Relaxed structures from a DFT study of these cases:
- an O vacancy with added H near the interface of amorphous Al2O3 on β-Ga2O3(-201)
- an O vacancy near the interface of amorphous Al2O3 on β-Ga2O3(-201)

They can include metastable forms and reference structures, such as a clean host or a free molecule. Learned potentials proposed many of the starting structures, and made any amorphous part.

A periodic cell (Al48Ga60HO161, charge +1), relaxed in r2SCAN:
270
Lattice="10.5862 0 0 0.3246 10.5813 0 0 0 25.3893" pbc="T T T"
Al 0.458 9.932 0.028
Ga 5.967 8.678 0.124
Ga 3.673 6.657 0.217
Ga 9.875 2.256 0.345
Ga 7.825 0.141 0.42
Ga 1.684 4.236 0.44
O 3.37 4.856 0.83
O 5.441 6.943 0.794
O 7.597 9.077 1.045
O 0.978 2.675 1.095
O 0.391 5.515 1.078
O 4.759 9.95 1.108
O 9.588 0.469 1.183
O 3.876 1.91 1.24
O 6.201 4.017 1.16
O 8.382 6.134 1.164
O 6.647 1.429 1.268
O 2.607 7.689 1.291
O 10.483 8.491 1.313
O 1.844 10.428 1.318
O 8.812 3.382 1.417
Ga 6.453 5.881 2.019
Ga 4.336 3.76 2.085
Ga 2.075 1.6 2.228
Ga 1.033 7.185 2.244
Ga 8.686 8.022 2.184
Ga 3.21 9.275 2.164
Ga 5.066 0.789 2.414
Ga 7.267 2.893 2.477
Ga 9.379 4.945 2.474
Ga 10.839 10.11 2.628
O 4.935 5.306 3.137
O 2.763 3.204 3.177
O 7.118 7.357 3.165
O 3.312 0.385 3.301
O 5.501 2.524 3.332
O 9.887 6.716 3.261
O 7.66 4.637 3.354
O 2.062 6.034 3.436
O 4.276 8.194 3.429
O 1.48 8.832 3.417
O 0.629 1.071 3.499
O 9.259 9.442 3.466
O 6.447 10.259 3.52
O 8.317 1.766 3.611
O 10.511 3.933 3.582
Ga 3.776 6.497 3.948
Ga 5.981 8.535 4.009
Ga 10.006 2.261 4.141
Ga 1.653 4.358 4.064
Ga 7.791 0.096 4.154
Ga 9.738 6.904 5.124
Ga 3.175 0.532 5.15
Ga 5.37 2.654 5.181
Ga 7.546 4.78 5.194
Ga 1.361 8.965 5.252
O 4.873 0.976 5.731
O 9.244 5.229 5.735
O 7.059 3.099 5.761
O 0.83 7.289 5.755
O 3.04 9.454 5.775
O 4.218 3.848 5.94
O 1.481 4.493 5.936
O 6.4 5.975 5.942
O 3.651 6.616 5.866
O 5.847 8.721 5.898
O 7.673 0.268 5.998
O 2.046 1.711 5.991
O 9.863 2.401 5.996
O 8.601 8.075 5.958
O 10.784 10.173 6.02
Ga 4.841 5.398 6.925
Ga 7.046 7.503 6.945
Ga 4.086 8.36 6.931
Ga 0.472 1.142 7.01
Ga 8.107 2.027 6.985
Ga 2.674 3.259 6.954
Ga 10.276 4.156 6.955
Ga 1.89 6.246 6.954
Ga 9.217 9.61 7.018
Ga 6.241 10.486 6.961
O 9.279 0.806 8.042
O 6.545 1.45 8.013
O 0.903 2.909 7.988
O 8.73 3.574 8.023
O 3.098 5.033 7.981
O 0.348 5.645 8.024
O 5.267 7.135 7.968
O 2.513 7.798 7.964
O 7.441 9.234 7.987
O 4.701 9.899 7.981
O 3.703 2.212 8.222
O 5.878 4.345 8.208
O 8.074 6.441 8.22
O 10.258 8.524 8.233
O 1.492 0.126 8.309
Ga 3.232 0.515 8.749
Ga 5.394 2.663 8.751
Ga 7.57 4.775 8.774
Ga 9.775 6.847 8.785
Ga 1.363 8.984 8.767
Ga 0.776 3.145 9.793
Ga 2.991 5.162 9.841
Ga 5.164 7.261 9.823
Ga 7.367 9.344 9.845
Ga 8.763 1.122 9.879
O 2.481 3.481 10.4
O 4.678 5.591 10.426
O 6.857 7.674 10.416
O 9.038 9.852 10.393
O 0.166 1.484 10.531
O 3.112 0.639 10.624
O 5.351 2.766 10.633
O 1.838 6.352 10.649
O 4.007 8.441 10.616
O 1.271 9.111 10.64
O 6.177 10.545 10.595
O 10.208 4.275 10.66
O 7.481 4.856 10.658
O 9.662 7.003 10.662
H 10.386 1.874 11.383
Ga 1.418 0.215 11.647
Ga 6.498 1.491 11.605
Ga 3.538 2.403 11.643
Ga 10.076 8.78 11.62
Ga 4.658 9.967 11.623
Ga 5.707 4.531 11.673
Ga 0.293 5.821 11.693
Ga 7.887 6.681 11.702
Ga 2.472 7.865 11.662
Ga 8.685 3.822 11.781
O 1.983 1.804 12.615
O 4.151 3.943 12.643
O 10.731 10.299 12.621
O 4.75 1.171 12.689
O 9.775 2.514 12.696
O 7.006 3.271 12.701
O 6.345 6.053 12.689
O 8.543 8.197 12.662
O 2.904 9.595 12.683
O 7.536 0.451 12.822
O 1.313 4.684 12.845
O 9.126 5.44 12.791
O 0.695 7.544 12.773
O 5.701 8.897 12.825
O 3.482 6.835 12.937
Ga 9.227 0.868 13.383
Ga 0.863 3.012 13.409
Ga 7.371 9.355 13.428
Ga 2.993 5.143 13.452
Ga 5.178 7.259 13.466
Al 4.674 1.211 14.502
Al 6.908 3.371 14.533
Al 2.81 9.729 14.459
Al 9.154 5.512 14.628
Al 0.572 7.657 14.599
O 4.471 10.151 14.926
O 6.305 1.755 14.969
O 8.585 3.862 15.015
O 1.31 0.256 15.136
O 0.206 5.984 15.108
O 9.099 0.996 15.19
O 0.736 2.914 15.212
O 5.69 4.526 15.189
O 2.174 8.236 15.166
O 3.529 2.309 15.336
O 2.896 5.043 15.257
O 8.018 6.686 15.314
O 5.344 7.372 15.307
O 7.274 9.5 15.26
O 9.991 8.768 15.396
Al 6.44 6.073 15.924
Al 1.864 1.717 16.017
Al 7.292 0.69 16.133
Al 4.074 3.891 16.097
Al 9.646 2.74 16.22
Al 5.568 9.058 16.169
Al 10.506 10.36 16.191
Al 8.465 8.302 16.439
Al 1.373 5.166 16.452
O 7.962 2.295 17.019
Al 2.345 8.315 16.983
O 5.644 0.143 17.05
O 0.116 1.387 17.122
O 10.48 4.183 17.176
O 3.956 9.057 17.249
O 8.723 10.222 17.241
O 1.508 6.784 17.345
O 6.751 8.087 17.339
O 2.652 4.163 17.419
O 6.945 5.246 17.387
O 2.612 1.043 17.549
O 1.047 9.474 17.45
O 5.098 3.517 17.653
O 9.315 7.191 17.702
Al 4.099 0.146 17.922
Al 6.979 3.404 18.089
Al 1.083 0.441 18.299
Al 8.221 5.936 18.37
Al 3.811 4.106 18.722
Al 0.332 7.41 18.703
Al 7.792 0.513 18.847
Al 10.224 4.093 18.918
O 8.471 4.241 18.979
Al 6.622 8.255 19.121
O 6.631 1.901 19.152
O 10.704 5.735 19.556
O 2.102 7.9 19.612
O 4.377 0.432 19.667
O 4.172 5.553 19.655
O 7.483 6.792 19.723
O 4.918 8.331 19.709
O 7.544 9.613 19.716
O 0.474 2.858 19.849
O 9.149 0.677 19.896
O 10.3 8.576 19.925
O 1.172 0.163 19.963
O 3.49 2.925 19.993
Al 3.604 7.165 20.117
Al 5.222 2.055 20.279
Al 1.945 3.055 20.822
Al 4.413 9.703 20.8
Al 10.531 1.264 20.914
Al 1.232 9.094 20.856
Al 9.06 9.587 20.883
O 5.817 3.708 20.961
Al 5.03 5.287 21.337
Al 0.327 5.807 21.309
Al 7.986 6.483 21.402
O 1.666 4.646 21.669
O 9.242 5.226 21.838
O 4.085 6.848 21.801
O 2.913 9.413 21.77
O 8.645 8.02 21.931
O 10.602 10.227 21.928
O 5.401 1.463 21.975
O 1.571 1.814 21.958
O 0.907 7.314 21.999
O 6.405 6.228 22.077
O 5.544 9.303 22.087
O 9.496 2.2 22.24
O 8.143 10.539 22.322
Al 6.159 0.056 22.751
Al 5.608 3.124 22.762
O 4.288 4.392 22.759
Al 5.48 7.629 22.831
Al 8.891 3.726 22.901
Al 9.258 0.638 23.221
Al 2.649 4.748 23.172
O 7.191 3.696 23.491
Al 3.099 9.4 23.562
Al 1.736 1.71 23.683
Al 0.976 7.361 23.735
Al 8.622 8.28 23.682
O 6.914 7.951 23.999
O 3.052 0.521 24.105
O 2.059 3.397 24.156
O 2.189 6.12 24.219
O 9.864 7.031 24.242
O 4.263 8.146 24.192
O 1.522 8.943 24.266
O 0.234 1.02 24.364
O 5.268 2.41 24.409
O 9.751 4.135 24.416
O 9.407 9.72 24.41
O 6.196 10.489 24.508
O 8.255 1.666 24.681
Al 4.485 0.966 25.146
Al 6.816 2.877 25.146
Al 9.577 5.65 25.299

A periodic cell (Al48Ga60HO161, charge +3), relaxed in r2SCAN:
270
Lattice="10.5862 0 0 0.3246 10.5813 0 0 0 25.3893" pbc="T T T"
Al 0.466 9.925 0.019
Ga 5.98 8.666 0.118
Ga 3.693 6.641 0.191
Ga 9.892 2.247 0.337
Ga 7.836 0.127 0.411
Ga 1.7 4.223 0.423
O 3.383 4.845 0.833
O 5.454 6.931 0.796
O 0.993 2.67 1.101
O 6.224 4.001 1.148
O 0.405 5.504 1.077
O 7.603 9.069 1.057
O 4.771 9.93 1.107
O 9.599 0.456 1.187
O 3.889 1.895 1.234
O 8.4 6.122 1.164
O 6.658 1.41 1.27
O 2.631 7.66 1.285
O 10.493 8.474 1.316
O 1.856 10.415 1.317
O 8.844 3.365 1.429
Ga 6.476 5.864 1.996
Ga 4.352 3.738 2.066
Ga 3.226 9.253 2.134
Ga 2.088 1.583 2.216
Ga 1.051 7.153 2.208
Ga 8.704 8.007 2.172
Ga 5.083 0.771 2.389
Ga 7.279 2.885 2.453
Ga 9.401 4.928 2.459
Ga 10.853 10.094 2.621
O 4.968 5.275 3.128
O 2.791 3.175 3.185
O 7.145 7.33 3.167
O 3.33 0.362 3.295
O 5.519 2.505 3.329
O 9.914 6.693 3.264
O 7.688 4.615 3.358
O 4.283 8.182 3.444
O 1.513 8.802 3.383
O 0.643 1.058 3.505
O 2.07 6.023 3.458
O 9.273 9.423 3.474
O 6.442 10.249 3.53
O 8.314 1.77 3.61
O 10.526 3.936 3.598
Ga 3.805 6.465 3.906
Ga 1.678 4.33 4.047
Ga 6.002 8.513 3.972
Ga 7.796 0.095 4.106
Ga 10.006 2.259 4.1
Ga 3.228 0.486 5.127
Ga 9.795 6.835 5.112
Ga 5.4 2.631 5.166
Ga 7.585 4.736 5.187
Ga 1.44 8.898 5.194
O 4.902 0.956 5.752
O 7.076 3.072 5.799
O 9.271 5.192 5.779
O 3.701 6.565 5.845
O 0.859 7.275 5.807
O 3.076 9.426 5.814
O 1.505 4.445 5.941
O 5.898 8.692 5.891
O 10.848 10.111 5.922
O 7.701 0.251 5.973
O 2.112 1.66 6.011
O 9.872 2.375 5.979
O 4.248 3.794 5.973
O 6.452 5.926 5.972
O 8.667 8 5.993
Ga 0.511 1.111 6.848
Ga 4.886 5.342 6.923
Ga 1.946 6.153 6.888
Ga 7.084 7.457 6.95
Ga 4.177 8.304 6.869
Ga 9.263 9.58 6.853
Ga 6.271 10.468 6.935
Ga 8.126 2.006 7.019
Ga 2.701 3.218 6.989
Ga 10.307 4.121 6.987
O 9.401 0.684 7.916
O 0.909 2.866 8.001
O 3.119 4.975 7.979
O 0.375 5.673 8.035
O 5.319 7.108 7.962
O 2.658 7.641 7.962
O 7.487 9.23 7.963
O 4.728 9.863 8.018
O 6.597 1.398 8.06
O 8.762 3.518 8.074
O 5.901 4.308 8.248
O 3.714 2.164 8.268
O 8.102 6.437 8.272
O 1.77 10.579 8.332
O 10.295 8.65 8.367
Ga 3.219 0.474 8.772
Ga 5.419 2.613 8.761
Ga 7.603 4.75 8.777
Ga 9.8 6.876 8.791
Ga 1.559 8.754 8.765
Ga 10.111 0.053 9.465
Ga 7.204 9.467 9.748
Ga 0.687 3.047 9.837
Ga 2.934 5.179 9.819
Ga 5.121 7.289 9.8
O 2.404 3.515 10.409
O 4.623 5.631 10.417
O 6.805 7.78 10.399
O 0.248 1.372 10.488
O 8.929 9.972 10.47
O 1.808 6.439 10.628
O 3.92 8.476 10.585
O 1.079 9.23 10.558
O 5.815 0.07 10.651
O 3.087 0.669 10.654
O 5.365 2.786 10.655
O 10.171 4.283 10.662
O 7.477 4.859 10.675
O 9.655 7.048 10.686
H 8.629 10.53 11.25
Ga 3.442 2.471 11.642
Ga 5.676 4.58 11.639
Ga 4.582 9.986 11.628
Ga 1.351 0.345 11.724
Ga 0.291 5.803 11.666
Ga 7.846 6.743 11.661
Ga 2.487 7.859 11.748
Ga 10.132 8.672 11.807
Ga 6.232 1.572 11.87
Ga 8.696 3.926 11.878
O 7.603 0.472 12.605
O 4.138 3.972 12.624
O 10.671 10.301 12.644
O 1.958 1.867 12.676
O 6.98 3.258 12.703
O 6.331 6.095 12.652
O 8.495 8.251 12.652
O 2.819 9.603 12.675
O 4.63 1.19 12.773
O 9.701 2.608 12.751
O 1.314 4.727 12.834
O 9.12 5.535 12.806
O 0.733 7.556 12.828
O 5.672 8.938 12.801
O 3.5 6.84 12.961
Ga 9.241 0.958 13.387
Ga 0.795 3.074 13.41
Ga 7.335 9.418 13.428
Ga 2.992 5.149 13.486
Ga 5.191 7.29 13.49
Al 2.757 9.739 14.481
Al 4.618 1.211 14.608
Al 6.888 3.395 14.576
Al 9.125 5.565 14.652
Al 0.578 7.657 14.699
O 6.291 1.746 14.896
O 4.42 10.136 14.917
O 8.558 3.918 15.002
O 1.259 0.286 15.116
O 0.186 5.985 15.122
O 9.045 0.999 15.175
O 0.693 2.946 15.212
O 5.663 4.553 15.194
O 2.169 8.251 15.215
O 7.238 9.56 15.234
O 2.871 5.058 15.276
O 7.981 6.732 15.318
O 5.325 7.399 15.317
O 3.489 2.335 15.377
O 9.961 8.778 15.408
Al 1.806 1.74 16.029
Al 6.417 6.1 15.95
Al 7.257 0.725 16.14
Al 4.041 3.914 16.134
Al 9.615 2.789 16.227
Al 5.522 9.084 16.188
Al 10.469 10.382 16.196
Al 1.348 5.175 16.485
Al 8.44 8.32 16.466
O 7.903 2.357 16.949
O 5.573 0.208 16.99
O 0.069 1.416 17.111
Al 2.323 8.342 17.062
O 10.455 4.201 17.19
O 8.679 10.253 17.242
O 1.458 6.805 17.338
O 6.727 8.136 17.338
O 3.938 9.088 17.272
O 2.634 4.192 17.443
O 6.929 5.267 17.397
O 1.012 9.516 17.446
O 2.562 1.066 17.552
O 5.08 3.53 17.659
O 9.286 7.198 17.706
Al 4.057 0.183 17.932
Al 6.957 3.415 18.098
Al 1.03 0.477 18.316
Al 8.215 5.928 18.387
Al 3.8 4.117 18.744
Al 0.3 7.399 18.715
Al 7.786 0.497 18.883
Al 10.208 4.084 18.936
O 8.453 4.229 18.979
O 6.632 1.891 19.132
Al 6.611 8.252 19.137
O 10.681 5.732 19.559
O 2.108 7.913 19.567
O 4.376 0.439 19.665
O 4.168 5.565 19.658
O 7.474 6.79 19.729
O 4.912 8.333 19.714
O 7.541 9.604 19.732
O 0.475 2.842 19.837
O 9.165 0.669 19.89
O 10.299 8.573 19.927
O 1.176 0.16 19.967
O 3.487 2.919 19.994
Al 3.596 7.173 20.127
Al 5.223 2.055 20.275
Al 1.942 3.045 20.82
Al 4.414 9.708 20.802
Al 10.537 1.254 20.928
O 5.819 3.708 20.94
Al 1.236 9.094 20.851
Al 9.065 9.571 20.899
Al 5.03 5.287 21.334
Al 0.324 5.8 21.314
Al 7.985 6.473 21.409
O 1.662 4.636 21.661
O 9.242 5.216 21.839
O 4.082 6.845 21.806
O 2.914 9.4 21.762
O 8.653 8.007 21.933
O 10.605 10.216 21.932
O 5.414 1.459 21.966
O 1.569 1.803 21.955
O 0.924 7.308 21.985
O 6.404 6.221 22.08
O 5.541 9.302 22.091
O 9.501 2.189 22.239
O 8.15 10.529 22.322
Al 6.165 0.051 22.749
Al 5.613 3.12 22.749
O 4.292 4.382 22.748
Al 5.484 7.624 22.829
Al 8.898 3.716 22.897
Al 9.261 0.631 23.222
Al 2.653 4.737 23.159
O 7.197 3.686 23.478
Al 3.108 9.387 23.555
Al 1.744 1.698 23.677
Al 0.99 7.353 23.723
Al 8.631 8.27 23.682
O 6.923 7.943 23.998
O 3.059 0.508 24.098
O 2.07 3.385 24.148
O 2.196 6.104 24.215
O 9.879 7.023 24.236
O 4.27 8.132 24.195
O 1.531 8.932 24.265
O 0.242 1.012 24.366
O 5.273 2.405 24.399
O 9.759 4.119 24.418
O 9.411 9.712 24.414
O 6.208 10.483 24.508
O 8.264 1.66 24.683
Al 4.492 0.961 25.127
Al 6.825 2.866 25.121
Al 9.592 5.641 25.288

A periodic cell (Al48Ga60HO161, charge +2, net moment 1 μB), relaxed in r2SCAN:
270
Lattice="10.5862 0 0 0.3246 10.5813 0 0 0 25.3893" pbc="T T T"
Al 0.467 9.927 0.024
Ga 5.979 8.672 0.124
Ga 3.688 6.65 0.207
Ga 9.889 2.248 0.343
Ga 7.836 0.133 0.416
Ga 1.698 4.229 0.433
O 3.383 4.851 0.829
O 5.453 6.936 0.795
O 0.992 2.671 1.097
O 0.403 5.507 1.078
O 7.606 9.072 1.051
O 4.77 9.941 1.105
O 9.598 0.461 1.185
O 3.888 1.904 1.235
O 6.218 4.009 1.155
O 8.397 6.128 1.165
O 6.66 1.42 1.27
O 2.622 7.676 1.286
O 10.495 8.48 1.315
O 1.856 10.42 1.316
O 8.835 3.373 1.423
Ga 6.469 5.874 2.011
Ga 4.35 3.752 2.076
Ga 2.089 1.592 2.221
Ga 1.049 7.169 2.23
Ga 8.701 8.011 2.178
Ga 3.224 9.264 2.151
Ga 5.081 0.781 2.401
Ga 7.282 2.889 2.466
Ga 9.4 4.934 2.467
Ga 10.855 10.099 2.623
O 4.955 5.294 3.137
O 2.783 3.193 3.18
O 7.137 7.345 3.168
O 3.329 0.377 3.294
O 5.516 2.518 3.328
O 9.906 6.701 3.264
O 7.681 4.628 3.354
O 2.075 6.029 3.446
O 4.288 8.187 3.43
O 1.503 8.818 3.404
O 0.645 1.061 3.5
O 9.276 9.429 3.468
O 6.451 10.256 3.524
O 8.326 1.77 3.616
O 10.528 3.934 3.593
Ga 3.795 6.486 3.938
Ga 5.996 8.526 3.994
Ga 7.804 0.093 4.122
Ga 10.022 2.257 4.127
Ga 1.675 4.347 4.063
Ga 3.202 0.523 5.134
Ga 9.769 6.865 5.119
Ga 5.38 2.654 5.167
Ga 7.568 4.766 5.185
Ga 1.407 8.94 5.229
O 4.892 0.977 5.74
O 7.066 3.093 5.773
O 9.258 5.207 5.767
O 0.843 7.289 5.777
O 3.075 9.447 5.776
O 4.234 3.837 5.95
O 1.5 4.487 5.942
O 6.422 5.952 5.949
O 3.673 6.608 5.866
O 5.875 8.709 5.896
O 7.696 0.251 5.978
O 2.082 1.713 5.977
O 9.883 2.388 5.991
O 8.63 8.034 5.968
O 10.823 10.146 5.989
Ga 8.123 2.01 6.95
Ga 4.861 5.38 6.925
Ga 1.914 6.229 6.942
Ga 7.063 7.474 6.937
Ga 4.111 8.347 6.926
Ga 9.257 9.574 6.949
Ga 6.265 10.475 6.923
Ga 0.531 1.124 6.961
Ga 2.693 3.252 6.969
Ga 10.311 4.134 6.974
O 9.339 0.752 7.958
O 6.598 1.417 8.041
O 0.928 2.905 7.998
O 3.117 5.025 7.981
O 0.361 5.654 8.029
O 5.288 7.124 7.965
O 2.537 7.775 7.972
O 7.472 9.234 7.967
O 4.759 9.88 8.013
O 8.757 3.512 8.068
O 1.55 0.073 8.241
O 3.733 2.198 8.234
O 5.899 4.324 8.224
O 8.082 6.426 8.244
O 10.228 8.573 8.308
Ga 3.258 0.501 8.751
Ga 5.428 2.634 8.756
Ga 7.596 4.747 8.774
Ga 9.786 6.853 8.778
Ga 1.385 8.963 8.756
Ga 9.153 1.123 9.739
Ga 0.779 3.08 9.841
Ga 2.979 5.172 9.828
Ga 5.157 7.261 9.811
Ga 7.203 9.421 9.756
O 0.269 1.39 10.391
O 2.481 3.498 10.404
O 4.67 5.601 10.419
O 6.844 7.735 10.4
O 8.89 9.99 10.512
O 3.11 0.658 10.63
O 5.375 2.775 10.65
O 4.001 8.451 10.601
O 1.237 9.093 10.638
O 5.823 0.042 10.651
O 10.212 4.274 10.661
O 7.494 4.846 10.67
O 1.839 6.364 10.655
O 9.669 7.022 10.672
H 8.509 10.366 11.374
Ga 1.333 0.29 11.595
Ga 4.592 9.969 11.637
Ga 3.469 2.435 11.656
Ga 5.696 4.553 11.659
Ga 0.31 5.795 11.682
Ga 7.88 6.711 11.676
Ga 2.485 7.875 11.663
Ga 10.175 8.675 11.716
Ga 6.281 1.549 11.825
Ga 8.716 3.869 11.826
O 1.946 1.816 12.621
O 4.147 3.956 12.637
O 8.534 8.24 12.629
O 10.686 10.294 12.599
O 7.592 0.425 12.662
O 6.987 3.24 12.703
O 6.343 6.078 12.665
O 2.861 9.611 12.662
O 4.668 1.186 12.763
O 9.704 2.579 12.763
O 1.314 4.689 12.849
O 9.121 5.486 12.797
O 0.709 7.525 12.818
O 5.692 8.919 12.819
O 3.485 6.842 12.937
Ga 9.256 0.918 13.383
Ga 0.814 3.021 13.392
Ga 7.357 9.357 13.448
Ga 2.989 5.15 13.466
Ga 5.175 7.273 13.471
Al 2.769 9.735 14.446
Al 4.637 1.2 14.59
Al 6.9 3.377 14.56
Al 9.139 5.537 14.639
Al 0.574 7.646 14.656
O 6.305 1.734 14.918
O 4.43 10.133 14.925
O 8.565 3.894 15.018
O 1.271 0.265 15.121
O 0.194 5.976 15.124
O 9.061 0.979 15.177
O 0.708 2.92 15.204
O 5.678 4.532 15.191
O 2.168 8.245 15.185
O 2.886 5.053 15.266
O 7.999 6.711 15.31
O 5.335 7.38 15.308
O 7.255 9.527 15.253
O 3.503 2.32 15.368
O 9.972 8.766 15.404
Al 6.43 6.081 15.932
Al 1.823 1.722 16.022
Al 7.276 0.703 16.14
Al 4.053 3.905 16.118
Al 9.633 2.768 16.222
Al 5.535 9.064 16.181
Al 10.487 10.365 16.189
Al 1.363 5.17 16.47
Al 8.452 8.307 16.46
O 5.596 0.179 17.007
O 7.93 2.325 16.975
Al 2.332 8.33 17.013
O 0.086 1.397 17.114
O 10.474 4.186 17.184
O 8.697 10.234 17.246
O 1.484 6.796 17.34
O 6.736 8.113 17.341
O 3.946 9.067 17.266
O 2.647 4.183 17.434
O 6.939 5.257 17.39
O 1.026 9.492 17.448
O 2.579 1.048 17.549
O 5.091 3.522 17.655
O 9.301 7.191 17.706
Al 4.071 0.161 17.928
Al 6.969 3.406 18.091
Al 1.049 0.455 18.309
Al 8.219 5.928 18.381
Al 3.81 4.112 18.735
Al 0.321 7.403 18.712
Al 7.791 0.499 18.872
Al 10.219 4.085 18.928
O 8.464 4.23 18.975
O 6.634 1.891 19.139
Al 6.616 8.249 19.133
O 10.694 5.731 19.557
O 2.103 7.899 19.596
O 4.378 0.433 19.665
O 4.175 5.558 19.658
O 7.479 6.787 19.728
O 4.915 8.329 19.715
O 7.543 9.604 19.728
O 0.478 2.846 19.843
O 9.162 0.67 19.894
O 10.3 8.572 19.928
O 1.176 0.156 19.966
O 3.492 2.919 19.993
Al 3.601 7.167 20.126
Al 5.225 2.053 20.276
Al 1.947 3.048 20.821
Al 4.415 9.704 20.803
Al 10.539 1.255 20.924
O 5.822 3.706 20.948
Al 1.235 9.089 20.857
Al 9.065 9.575 20.895
Al 5.034 5.284 21.337
Al 0.328 5.801 21.312
Al 7.988 6.476 21.408
O 1.667 4.64 21.665
O 9.245 5.218 21.838
O 4.086 6.843 21.806
O 2.917 9.404 21.767
O 8.651 8.011 21.935
O 10.606 10.218 21.931
O 5.411 1.458 21.968
O 1.574 1.806 21.957
O 0.917 7.309 21.993
O 6.407 6.222 22.081
O 5.546 9.301 22.09
O 9.503 2.192 22.239
O 8.15 10.533 22.321
Al 6.166 0.051 22.751
Al 5.615 3.119 22.755
O 4.293 4.383 22.752
Al 5.485 7.625 22.832
Al 8.899 3.718 22.9
Al 9.262 0.634 23.224
Al 2.655 4.741 23.166
O 7.198 3.688 23.483
Al 3.107 9.391 23.56
Al 1.744 1.703 23.681
Al 0.987 7.354 23.73
Al 8.63 8.272 23.685
O 6.922 7.946 24
O 3.06 0.513 24.1
O 2.068 3.39 24.152
O 2.196 6.11 24.217
O 9.875 7.025 24.24
O 4.27 8.137 24.195
O 1.53 8.935 24.265
O 0.242 1.014 24.365
O 5.276 2.405 24.403
O 9.759 4.127 24.416
O 9.412 9.714 24.412
O 6.208 10.485 24.508
O 8.265 1.662 24.682
Al 4.493 0.961 25.137
Al 6.824 2.87 25.134
Al 9.589 5.644 25.295
